First-principles data

Within DFT-r2SCAN, La1 Pd2 Sb1 Sn1 (space group P4/nmm, no. 129) is found to have an absorptive part of the interband relative permittivity at 3 eV of 10 and an absorptive part of the interband relative permittivity at 5 eV of 7.5.
Hf5 N1 Si3 (space group P6₃/mcm, no. 193) was studied in DFT-r2SCAN, where its absorptive part of the interband relative permittivity at 3 eV equals 17 and its absorptive part of the interband relative permittivity at 5 eV equals 11.
Within DFT-r2SCAN, Au1 Pd1 Zn6 (space group P4/mmm, no. 123) is found to have an absorptive part of the interband relative permittivity at 3 eV of 8.2 and an absorptive part of the interband relative permittivity at 5 eV of 5.3.
Co1 Ir1 Pd1 (space group Pmmn, no. 59) was studied in DFT-r2SCAN, where its absorptive part of the interband relative permittivity at 0.5 eV equals 121, its absorptive part of the interband relative permittivity at 0.75 eV equals 95, its absorptive part of the interband relative permittivity at 1 eV equals 77, its absorptive part of the interband relative permittivity at 1.25 eV equals 64, its absorptive part of the interband relative permittivity at 1.5 eV equals 49 and its absorptive part of the interband relative permittivity at 2 eV equals 32.
Within r2SCAN+rVV10, Ba1 La1 Pd1 Se3 (space group Cmcm, no. 63) is found to have an absorptive part of the interband relative permittivity at 3 eV of 6.0 and an absorptive part of the interband relative permittivity at 5 eV of 5.8.
Within DFT-r2SCAN, Au1 Cu1 Ge2 Y1 (space group I-4m2, no. 119) is found to have an absorptive part of the interband relative permittivity at 0.5 eV of 3.2, an absorptive part of the interband relative permittivity at 0.75 eV of 42, an absorptive part of the interband relative permittivity at 1 eV of 46, an absorptive part of the interband relative permittivity at 1.25 eV of 33, an absorptive part of the interband relative permittivity at 1.5 eV of 25 and an absorptive part of the interband relative permittivity at 2 eV of 14.
Within DFT-r2SCAN, Mo1 Pt3 Si4 (space group Pnma, no. 62) is found to have an absorptive part of the interband relative permittivity at 0.5 eV of 39, an absorptive part of the interband relative permittivity at 0.75 eV of 26, an absorptive part of the interband relative permittivity at 1 eV of 16, an absorptive part of the interband relative permittivity at 1.25 eV of 10, an absorptive part of the interband relative permittivity at 1.5 eV of 11 and an absorptive part of the interband relative permittivity at 2 eV of 15.
Nb4 Ru5 Sc1 (space group P4/mmm, no. 123) was studied in DFT-r2SCAN, where its absorptive part of the interband relative permittivity at 0.5 eV equals 100, its absorptive part of the interband relative permittivity at 0.75 eV equals 48, its absorptive part of the interband relative permittivity at 1 eV equals 30, its absorptive part of the interband relative permittivity at 1.25 eV equals 26, its absorptive part of the interband relative permittivity at 1.5 eV equals 23 and its absorptive part of the interband relative permittivity at 2 eV equals 24.
Al3 Mg4 (space group C2/m, no. 12) was studied in DFT-r2SCAN, where its absorptive part of the interband relative permittivity at 0.5 eV equals 132, its absorptive part of the interband relative permittivity at 0.75 eV equals 66, its absorptive part of the interband relative permittivity at 1 eV equals 58, its absorptive part of the interband relative permittivity at 1.25 eV equals 37, its absorptive part of the interband relative permittivity at 1.5 eV equals 45 and its absorptive part of the interband relative permittivity at 2 eV equals 22.
Mg4HfZn5 (space group P4/mmm) was studied in DFT-r2SCAN, where its absorptive part of the interband relative permittivity at 0.5 eV equals 128, its absorptive part of the interband relative permittivity at 0.75 eV equals 105, its absorptive part of the interband relative permittivity at 1 eV equals 65, its absorptive part of the interband relative permittivity at 1.25 eV equals 48, its absorptive part of the interband relative permittivity at 1.5 eV equals 36 and its absorptive part of the interband relative permittivity at 2 eV equals 22.
Mn2Ni4GaAl (space group P4/mmm) was studied in DFT-r2SCAN, where its absorptive part of the interband relative permittivity at 3 eV equals 9.0 and its absorptive part of the interband relative permittivity at 5 eV equals 7.4.
Ge2 Ir1 La1 Rh1 (space group I-4m2, no. 119) was studied in DFT-r2SCAN, where its absorptive part of the interband relative permittivity at 0.5 eV equals 29, its absorptive part of the interband relative permittivity at 0.75 eV equals 26, its absorptive part of the interband relative permittivity at 1 eV equals 25, its absorptive part of the interband relative permittivity at 1.25 eV equals 20, its absorptive part of the interband relative permittivity at 1.5 eV equals 16 and its absorptive part of the interband relative permittivity at 2 eV equals 16.